First-principles data

formula  space group  functional  result
TlCa2AcSe4  P2/m, monoclinic  r²SCAN+rVV10  electron effective mass m_n* (density of states) 0.84 mₑ; N_c at room temperature 1.9e+19 per cm³; energy difference between the first and second conduction bands 1.58 eV; hole effective mass 0.65 mₑ; effective hole mass for density of states calculations 1.3 mₑ; effective density of states at the valence band edge at room temperature 3.6e+19 per cm³
Ti3Ni12Si  P4/mmm, tetragonal  r2SCAN  imaginary part of the interband dielectric function at 3 eV 20; imaginary part of the interband dielectric function at 5 eV 7.9